First-principles data

Q: What does r2SCAN give for La₃PdGa₅O₁₄ (space group P321)?
A: The hole effective mass in the ab plane is 20 m₀ and the hole effective mass along c is 2.3 m₀.

Q: What does r²SCAN+U give for clinopyroxene CaFeGe₂O₆?
A: The hole effective mass along c is 8.9 m₀.

Q: What does r²SCAN+rVV10 give for C₁₄H₁₄O₃ (space group P2₁)?
A: The m*h,b is 7.5 m₀ and the mh* along a is 13 m₀.

Q: What does r²SCAN+rVV10 give for NaCu₂VSe₄ (space group P4̄2m)?
A: The hole effective mass in the ab plane is 0.47 m₀.

Task: estimate the r2SCAN result for RbHgGaF6 (space group P312).
Answer: hole effective mass in the ab plane 17 m₀

Task: estimate the r²SCAN+rVV10 result for KCuPaTe₃ (space group Cmcm).
Answer: mh* along a 47 m₀

Task: estimate the r²SCAN+rVV10 result for C₁₀H₁₇NO₅S (space group P1̄).
Answer: hole effective mass at 5° from [11̄0] 5.3 m₀ and valence-band hole effective mass at an angle of 5° to c 18 m₀

Task: estimate the r²SCAN+rVV10 result for ScPaTe₄ (space group C2/m).
Answer: mh at 17° to [100] 0.38 m₀, m*h,b 0.69 m₀ and hole effective mass at 17° from the normal to the ab plane 5.3 m₀

Task: estimate the r2SCAN result for CaMg2As2 (space group P-3m1).
Answer: hole effective mass in the ab plane 1.0 m₀ and hole effective mass along c 0.20 m₀

Task: estimate the r²SCAN+U result for MnReF6 (space group R-3).
Answer: hole effective mass in the ab plane 30 m₀ and hole effective mass along c 12 m₀

Task: estimate the r2SCAN result for KMnTeO6 (space group P312).
Answer: hole effective mass in the ab plane 1.6 m₀ and hole effective mass along c 21 m₀

Task: estimate the r2SCAN result for KSb(CO₃)₂ (space group C2/c).
Answer: mh* along a 2.0 m₀, m*h,b 3.1 m₀ and hole effective mass perpendicular to the ab plane 26 m₀